Relaxed structures from a DFT study of gaseous NbCl5(NHMe2); name: pentachloro(dimethylamine)niobium

They can include metastable forms and fragments. An ion may have rearranged or come apart. Learned potentials proposed many of the starting structures.

The cation of NbCl5(NHMe2) (2 C, 5 Cl, 7 H, 1 N and 1 Nb atoms, charge +1, doublet), relaxed in ωB97X-D3(BJ):
16
pbc="F F F"
Nb 0.215 -1.822 2.668
Cl 1.236 -3.792 3.046
Cl -1.803 -2.565 3.222
Cl 1.04 -1.915 0.512
Cl 1.278 -0.753 4.296
Cl -0.756 0.244 1.947
C 0.971 0.576 -2.009
N -0.099 0.831 -1.093
C -1.228 1.661 -1.384
H 0.986 1.33 -2.807
H 1.924 0.534 -1.46
H 0.807 -0.426 -2.456
H -0.064 0.406 -0.154
H -1.442 1.655 -2.462
H -2.089 1.336 -0.784
H -0.975 2.699 -1.083

The anion of NbCl5(NHMe2) (2 C, 5 Cl, 7 H, 1 N and 1 Nb atoms, charge -1, doublet), relaxed in ωB97X-D3(BJ):
16
pbc="F F F"
Nb 0.136 -0.868 1.575
Cl 0.631 -2.854 0.3
Cl -2.15 -1.208 1.095
Cl 2.432 -0.174 1.431
Cl 0.397 -1.985 3.616
Cl -0.412 1.245 2.635
C 0.744 -0.143 -1.555
N 0.129 0.481 -0.374
C -1.108 1.191 -0.73
H 0.092 -0.952 -1.912
H 0.888 0.598 -2.364
H 1.708 -0.582 -1.273
H 0.784 1.16 0.006
H -1.834 0.471 -1.13
H -1.532 1.651 0.171
H -0.907 1.968 -1.491

The neutral form of NbCl4(NHMe2) (2 C, 4 Cl, 7 H, 1 N and 1 Nb atoms, doublet), relaxed in ωB97X-D3(BJ):
15
pbc="F F F"
Nb -0.658 1.108 1.378
Cl -2.101 -0.577 1.976
Cl 1.306 0.766 2.52
Cl -1.528 2.761 2.737
Cl -0.848 2.345 -0.549
C 1.489 -0.126 -0.737
N 0.216 -0.503 -0.088
C -0.744 -1.021 -1.085
H 1.3 0.71 -1.424
H 1.906 -0.972 -1.307
H 2.21 0.194 0.025
H 0.415 -1.255 0.569
H -1.002 -0.211 -1.779
H -1.655 -1.362 -0.578
H -0.306 -1.857 -1.655

The cation of NbCl4(NHMe2) (2 C, 4 Cl, 7 H, 1 N and 1 Nb atoms, charge +1, singlet), relaxed in ωB97X-D3(BJ):
15
pbc="F F F"
Nb 1.213 -0.132 1.459
Cl 0.941 2.042 1.046
Cl 2.636 0.141 3.151
Cl 2.539 -1.376 0.181
Cl -0.33 -1.273 2.578
C -1.644 0.211 -0.08
N -0.281 -0.339 -0.325
C 0.224 0.158 -1.636
H -1.576 1.301 0.027
H -2.3 -0.023 -0.931
H -2.071 -0.22 0.833
H -0.385 -1.351 -0.416
H 0.347 1.247 -1.582
H -0.499 -0.08 -2.43
H 1.187 -0.306 -1.876

The anion of NbCl4(NHMe2) (2 C, 4 Cl, 7 H, 1 N and 1 Nb atoms, charge -1, triplet), relaxed in ωB97X-D3(BJ):
15
pbc="F F F"
Nb -1.011 0.937 1.322
Cl 1.009 0.982 2.625
Cl -1.238 2.193 -0.72
Cl -2.384 2.358 2.708
Cl -2.157 -1.142 1.71
C 1.546 0.183 -0.59
N 0.331 -0.46 -0.074
C -0.411 -1.124 -1.153
H 1.247 0.999 -1.263
H 2.179 -0.533 -1.148
H 2.115 0.607 0.246
H 0.593 -1.153 0.622
H -0.777 -0.356 -1.848
H -1.271 -1.656 -0.729
H 0.23 -1.837 -1.708
